Computed values

r2SCAN meta-GGA predicts that hexagonal ordered RhZn2Ge0.5Si0.5 (P-6m2, hexagonal) has a rhodium 4d density of states at the Fermi energy per eV per rhodium atom of 0.22, a zinc 3d density of states at the Fermi energy per eV per zinc atom of 0.007, a germanium 4s density of states at the Fermi energy per eV per germanium atom of 0.038, a germanium 4p density of states at the Fermi energy per eV per germanium atom of 0.29 and a silicon 3p density of states at the Fermi energy per eV per silicon atom of 0.27.
r2SCAN meta-GGA predicts that monoclinic AlO8Pt3Rb (Cm, monoclinic) has a CBM effective mass of 4.30 m0.
r2SCAN meta-GGA gives CaLaIrCu (Amm2) an abs. cross section per particle volume (small sphere in water, 400–700 nm) of 15 μm²/μm³ and an abs. cross section per particle volume (small sphere in water, 700–1350 nm) of 5.6 μm²/μm³.
r²SCAN+rVV10 predicts that C14H36Cd2Cl8N6 (P-1) has an energy separation between the two highest valence bands of 0.02 eV.
r²SCAN+rVV10 gives triclinic C24H28F10N2O6 (P-1, triclinic) a mean atoms-in-molecules (AIM) basin volume for C of 7.6 Å3, a mean atoms-in-molecules (AIM) basin volume for H of 6.0 Å3, a mean atoms-in-molecules (AIM) basin volume for O of 13.1 Å3, a mean atoms-in-molecules (AIM) basin volume for N of 16.6 Å3 and a mean atoms-in-molecules (AIM) basin volume for F of 15.8 Å3.
r²SCAN+rVV10 gives triclinic C10H9NO5S (P-1, triclinic) a rate of change of the band gap with pressure of -87.9 meV/GPa, a theoretical band gap volume deformation potential of 0.96 eV, a theoretical aV (lowest direct gap) of 0.71 eV and a bulk modulus (K) of 10.9 GPa.
r²SCAN+U shifted to the HSE06 gap predicts that triclinic Li4MnO12VW2 (P1, triclinic) has a long-wavelength limit of the optical refractive index n∞ of 2.24, an electronic part of the relative permittivity (εel) of 5.03, a real part of the complex refractive index at 589 nm of 2.35, a long-wavelength birefringence of 0.106, an optical anisotropy Δn (589 nm) of 0.130 and a direct absorption edge (α = 1 μm⁻¹) of 3.01 eV.
r2SCAN meta-GGA predicts that cubic AlF6Sr (Fm-3m, cubic) has a strontium 4d density of states at the Fermi energy per eV per strontium atom of 0.031, an aluminum 3p density of states at the Fermi energy per eV per aluminum atom of 0.004 and a fluorine 2p density of states at the Fermi energy per eV per fluorine atom of 1.79.